Computed values

GGA-PBEsol gives a Mn3Ir(111) slab [Pm-3m] (8.2 Å film) (remark: doubtful) an average nearest-neighbour interatomic distance of 2.379 Å, a z_max − z_min of the slab's atomic positions of 6.162 Å and a minimum distance between any two atoms of 2.346 Å.
HSE06 hybrid DFT predicts that a Cs2AgIrCl6(110) slab [Fm-3m] (14.2 Å film) has an average nearest-neighbour interatomic distance of 2.624 Å, a z_max − z_min of the slab's atomic positions of 14.20 Å and a minimum distance between any two atoms of 2.315 Å.
r2SCAN meta-GGA predicts that a BaMg2Au(11-20) slab [R3m] (7.2 Å film) has an average nearest-neighbour interatomic distance of 2.892 Å, a z_max − z_min of the slab's atomic positions of 6.022 Å and a minimum distance between any two atoms of 2.694 Å.
GGA-PBEsol predicts that a CrCoP(010) slab [Pnma] (7.0 Å film) has an average nearest-neighbour interatomic distance of 2.216 Å, a z_max − z_min of the slab's atomic positions of 5.399 Å and a minimum distance between any two atoms of 2.133 Å.
r2SCAN meta-GGA predicts that an Au2AgCuIn(11-20) slab [R3m] (5.9 Å film) has an average nearest-neighbour interatomic distance of 2.610 Å, a z_max − z_min of the slab's atomic positions of 5.829 Å and a minimum distance between any two atoms of 2.428 Å.
r2SCAN meta-GGA gives the (11-20) surface of KO3Br [R3m] (5.9 Å film) an average nearest-neighbour interatomic distance of 1.880 Å, a z_max − z_min of the slab's atomic positions of 4.920 Å and a minimum distance between any two atoms of 1.662 Å.
r2SCAN meta-GGA gives a Pd2Sn(10-10) slab [P-62m] (6.4 Å film) an average nearest-neighbour interatomic distance of 2.671 Å, a z_max − z_min of the slab's atomic positions of 4.482 Å and a minimum distance between any two atoms of 2.644 Å.
r2SCAN meta-GGA predicts that a MnP-type NiSi(001) slab [Pnma] (13.8 Å film) has an average nearest-neighbour interatomic distance of 2.261 Å, a z_max − z_min of the slab's atomic positions of 12.52 Å and a minimum distance between any two atoms of 2.232 Å.
r2SCAN meta-GGA predicts that a BaSr(10-10) slab [P-3m1] (7.4 Å film) has an average nearest-neighbour interatomic distance of 4.242 Å, a z_max − z_min of the slab's atomic positions of 5.057 Å and a minimum distance between any two atoms of 4.136 Å.
r2SCAN meta-GGA predicts that a Sc3TeSe(010) slab [P21/m] (7.8 Å film) has an average nearest-neighbour interatomic distance of 2.809 Å, a z_max − z_min of the slab's atomic positions of 6.307 Å and a minimum distance between any two atoms of 2.676 Å.
HSE06 hybrid DFT predicts that the (010) surface of GeSiN2O [Cc] (8.5 Å film) has an average nearest-neighbour interatomic distance of 1.673 Å, a z_max − z_min of the slab's atomic positions of 7.144 Å and a minimum distance between any two atoms of 1.603 Å.
HSE06 hybrid DFT predicts that an In3Ga2P2As3(010) slab [Cm] (8.2 Å film) has an average nearest-neighbour interatomic distance of 2.455 Å, a z_max − z_min of the slab's atomic positions of 7.045 Å and a minimum distance between any two atoms of 2.332 Å.
GGA-PBEsol gives the (100) surface of HoPtSi [Pnma] (3.5 Å film) an average nearest-neighbour interatomic distance of 2.516 Å, a z_max − z_min of the slab's atomic positions of 2.721 Å and a minimum distance between any two atoms of 2.365 Å.
HSE06 hybrid DFT predicts that the (110) surface of Cd3HgS4 [Pmn21] (10.8 Å film) has an average nearest-neighbour interatomic distance of 2.490 Å, a z_max − z_min of the slab's atomic positions of 10.31 Å and a minimum distance between any two atoms of 2.411 Å.
r2SCAN meta-GGA gives the (11-20) surface of PdNiIn3 [P-3m1] (6.7 Å film) an average nearest-neighbour interatomic distance of 2.640 Å, a z_max − z_min of the slab's atomic positions of 4.865 Å and a minimum distance between any two atoms of 2.550 Å.
r2SCAN meta-GGA predicts that an YNiP2(100) slab [I-4m2] (9.4 Å film) has an average nearest-neighbour interatomic distance of 2.356 Å, a z_max − z_min of the slab's atomic positions of 7.721 Å and a minimum distance between any two atoms of 2.150 Å.